crystal	symmetry	system	functional	remark	result
NbSe2H	R3m	-	r2SCAN+D3(BJ)	-	orientationally averaged effective hole mass (harmonic average) 1.105 m_e; arithmetic mean of the Voigt and Reuss shear moduli 34.71 GPa; Young's modulus (Voigt–Reuss–Hill average) 85.80 GPa; c11 205.5 GPa; c12 59.74 GPa; c13 10.93 GPa
Pb2Cs2AsP	R3m	(1,1) superlattice	GGA-PBEsol	-	orientationally averaged effective hole mass (harmonic average) 0.409 m_e
InAlK2Sb2	P21/m	(4,4) superlattice	HSE06	-	orientationally averaged effective hole mass (harmonic average) 0.467 m_e
ZnGePSb	Cc	-	r²SCAN	-	orientationally averaged effective hole mass (harmonic average) 0.130 m_e
HfTiS4	P-3m1	3 + 3 superlattice	HSE06+D3	-	orientationally averaged effective hole mass (harmonic average) 0.295 m_e
Cu4Ge2TeSSe4	Cm	(1,1) superlattice	N12	doubtful: the gap is so narrow that the bands may be inverted	orientationally averaged effective hole mass (harmonic average) 0.574 m_e
SbTeSe	C2/m	-	r²SCAN	-	orientationally averaged effective hole mass (harmonic average) 0.433 m_e
Y4C2SeS	R3m	(2,2) superlattice	r²SCAN	doubtful	orientationally averaged effective hole mass (harmonic average) 0.717 m_e
CuLaCaSe3	P21/m	-	r²SCAN	doubtful	orientationally averaged effective hole mass (harmonic average) 1.043 m_e
Zn4SeTe3	R3m	-	HLE17	-	orientationally averaged effective hole mass (harmonic average) 0.309 m_e
Cd2MgSe2Te	Imm2	-	PBEsol+D3	-	orientationally averaged effective hole mass (harmonic average) 0.276 m_e
AuLa2LiO2S2	P-4m2	-	vdW-DF2	-	orientationally averaged effective hole mass (harmonic average) 0.740 m_e